Computed values

compound & symmetry & case & method & remark & result \\
\hline
CdZn$_{3}$S$_{4}$ & R3m, #160 & at 1.5 GPa & r2SCAN & without LO-TO splitting & highest zone-center phonon 353 cm⁻¹ \\
K3ZnF6 & P-1 & - & PET-MAD-S 1.6 (machine-learned potential) & - & volume 16.2 Å³ per atom \\